Computed values

formula; system; method; remark; result
GeO2/Ge(001) interface; "Ge dangling bond (backed by two Ge and one O) (charge 0; spin moment 1 μB; 0.8 Å into the Ge from the interface; nearest its centre are Ge at 0.0 Å, O at 1.8 Å and Ge at 2.5 Å) in a stack"; PBEsol on HSE06 geometries; "atoms' shifts narrowly missed their lab check; one small model of the interface"; "defect-induced Ge 2p core-level binding-energy shift without final-state effects, for an individual atom 0.0 Å from the defect centre -0.02 eV; defect-induced O 1s core-level binding-energy shift without final-state effects, for an individual atom 1.8 Å from the defect centre 0.11 eV; initial-state ΔBE(Ge 2p) due to the defect (single atom, lower ΔBE of 2 site types 2.5 Å from defect center) -0.07 eV; defect-induced ΔEB(Ge 2p) (initial state, one atom 2.5 Å from the defect center, higher of 2 distinct values there) 0.01 eV; defect-induced O 1s core-level binding-energy shift without final-state effects, for an individual atom 3.1 Å from the defect centre 0.11 eV; defect-induced O 1s core-level binding-energy shift without final-state effects, for an individual atom 3.2 Å from the defect centre 0.11 eV"
HfO2/Ge(001) interface; "Ge dangling bond (backed by three Ge) (charge 0; spin moment 1 μB; 0.4 Å into the Ge from the interface; nearest its centre are Ge at 0.0 Å, Ge at 2.5 Å and Ge at 2.5 Å) in a stack"; PBEsol on HSE06 geometries; "atoms' shifts narrowly missed their lab check; one small model of the interface; includes a wider rearrangement of the stack"; "average initial-state Ge 2p BE shift due to the defect for 2 atoms 4.1 Å from its center -0.03 eV; defect-induced Ge 2p core-level binding-energy shift without final-state effects, for an individual atom 4.2 Å from the defect centre 0.02 eV"